First-principles data

chlorine substituting for oxygen in amorphous InGaZnO$_{4}$ with a low density of 5.53 g/cm³, original O-site coordination: Ga, Zn and In at 1.86, 1.96 and 2.11 Å, respectively; HSE06 (relaxed in HSE06) (remark: a learned potential made the glass; not checked against measurements; one site in one model); reaction energy of filling the O vacancy (negative if favourable) (from ½Cl2, charge 0 when empty and +1 when filled, Fermi level at the conduction band minimum): -2.28 eV; reaction energy of filling the O vacancy (negative if favourable) (from ½Cl2, charge +2 when empty and +1 when filled, Fermi level at the conduction band minimum): -2.52 eV